First-principles data

compound, symmetry, functional, result
rock-salt PbSe, Fm-3m, G0W0 from r²SCAN (with r²SCAN's spin-orbit coupling added), "computed min. direct gap (G0W0, incl. SOC) 0.31 eV; computed G₀W₀+SOC gap difference E_g(direct) − E_g(fundamental) 0.00 eV"
LaMnSbTe, Pmmn, r²SCAN+rVV10, volumetric mass density 6.03 g/cm³; crystal binding energy relative to isolated atoms 4.35 eV atom⁻¹
Ba₃Fe₄Ru₂Ge₆, I4/mmm, r2SCAN, average volume per atom 21.5 Å³ per atom
(0 1 0)-oriented beta-bismuth orthotantalate surface, -, r2SCAN, specific surface energy 0.67 J/m2